DFT results

rev-vdW-DF2 gives rhombohedral VHfTaTe6 (R3) an enthalpy of formation of -0.46 eV/atom. TM predicts that MgHfZrAg (P4mm) has a reflectance at 589 nm of 61.42 %, a refractive index at 589 nm of 2.757, an extinction coefficient at 589 nm of 3.804, a refractive index at 193 nm of 1.166 and an extinction coefficient at 193 nm of 1.899.